At the r²SCAN level, an O atom (bonded to 3 In at 2.10 to 2.14 Å) in amorphous InGaZnO4 cooled from the melt at 3 K/ps (defect-free, quenched sample 4) (remark: such values missed their lab check; a learned potential made the glass) shows a ¹⁷O QCC (C_Q) of 4.22 MHz and a ηQ of 0.50.

At the HSE06 on r²SCAN geometries level, an O atom (bonded to 4 Ga; 3.89 Å from the defect) at an O vacancy (charge 0; the missing O was bonded to 3 Ga; nearest metals Ga at 1.5 Å, Ga at 1.7 Å, Ga at 2.2 Å, Ga at 3.3 Å and Ga at 3.5 Å) in amorphous form of Ga2O3 (remark: such values missed their lab check; a learned potential made the glass) shows a ¹⁷O QCC (C_Q) of 2.54 MHz.

At the r²SCAN level, an O atom (bonded to 1 In, 1 Ga and 1 Zn at 1.83 to 2.16 Å) in amorphous In-Ga-Zn oxide (In:Ga:Zn = 4:2:3) (defect-free, quenched sample 3) (remark: such values missed their lab check; a learned potential made the glass) shows a ¹⁷O QCC (C_Q) of 2.85 MHz and a ηQ of 0.84.